formula & symmetry & method & result & measured \\
\hline
RbClF2 & No. 123 & hybrid DFT (HSE06) & theoretical minimum vertical gap between the valence and conduction bands 4.60 eV & - \\
Nb(BO3)(TeO3) & No. 7 & hybrid DFT (HSE06) & theoretical minimum vertical gap between the valence and conduction bands 4.49 eV; density 3.93 g cm⁻³; ΔE vs. competing phases 44 meV/atom & - \\
CrF4 & C2 & r2SCAN+U & theoretical minimum vertical gap between the valence and conduction bands 1.14 eV & - \\
HfIBr2 & C2/m & HSEsol & theoretical minimum vertical gap between the valence and conduction bands 1.33 eV; density 5.86 g cm⁻³; ΔE vs. competing phases 28 meV/atom & - \\
Li5AgS3 & No. 44 & hybrid DFT (HSE06) & theoretical minimum vertical gap between the valence and conduction bands 3.67 eV & - \\
Rb2ZnI4 & No. 11 & hybrid DFT (HSE06) & theoretical minimum vertical gap between the valence and conduction bands 4.16 eV & - \\
NaAs & No. 19 & HSEsol & theoretical minimum vertical gap between the valence and conduction bands 1.21 eV; density 3.44 g cm⁻³; ΔE vs. competing phases 5 meV/atom & - \\
SrB2O3F2 & No. 4 & DFT (r2SCAN) & theoretical minimum vertical gap between the valence and conduction bands 8.52 eV & - \\
AgBr9 & No. 5 & hybrid DFT (HSE06) & theoretical minimum vertical gap between the valence and conduction bands 1.93 eV & - \\
RbMn4AsTe3 & No. 38 & hybrid DFT (HSE06) & theoretical minimum vertical gap between the valence and conduction bands 2.10 eV & - \\
Pb5S2I6 & No. 12 & hybrid DFT (HSE06) & theoretical minimum vertical gap between the valence and conduction bands 2.45 eV & optical gap 2.0 eV (approximate value, reflection spectra) \\
Ba6V2O11 & No. 6 & hybrid DFT (HSE06) & theoretical minimum vertical gap between the valence and conduction bands 3.35 eV & - \\
SiPN3 & No. 9 & DFT (r2SCAN) & theoretical minimum vertical gap between the valence and conduction bands 4.97 eV & - \\
CsPd2Se2 & R-3m & HSEsol & theoretical minimum vertical gap between the valence and conduction bands 1.72 eV; density 5.99 g cm⁻³; ΔE vs. competing phases 39 meV/atom & - \\
TlCl & No. 62 & r2SCAN+rVV10 & theoretical minimum vertical gap between the valence and conduction bands 2.76 eV & TlCl (CsCl structure, Pm-3m): smallest direct gap 3.41 eV (4.2 K, X6+ to X6-) \\
NiCN2 & No. 58 & DFT (r2SCAN) & theoretical minimum vertical gap between the valence and conduction bands 1.70 eV & - \\